BaPdRuO$_{6}$ (space group P312) | r²SCAN (remark: has imaginary modes; may be too low, without LO-TO splitting) | highest phonon frequency 677 cm-1
Mn (space group I$\bar{4}$3m) | r²SCAN | highest phonon frequency 298 cm-1 | mean phonon frequency 174 cm-1 | Debye temperature of the mean phonon frequency 333 K | widest phonon gap 12 cm-1 | zero point energy 32.3 meV/atom | isochoric specific heat at 298 K 0.426 J/(g K) [expt.: Debye temperature 410 K (cubic (complex), calorimetric)]
Hf$_{5}$Ge$_{3}$ (space group P6$_{3}$/mcm) | r²SCAN | highest phonon frequency 258 cm-1 | mean phonon frequency 148 cm-1 | Debye temperature of the mean phonon frequency 284 K | widest phonon gap 0 cm-1 | zero point energy 27.5 meV/atom | isochoric specific heat at 298 K 0.171 J/(g K)
CdAl4Sb4S (space group R3m) | r2SCAN+rVV10 | highest phonon frequency 456 cm-1 | highest longitudinal phonon frequency at gamma 456 cm-1 | mean phonon frequency 195 cm-1 | Debye temperature of the mean phonon frequency 375 K | widest phonon gap 64 cm-1 | zero point energy 36.3 meV/atom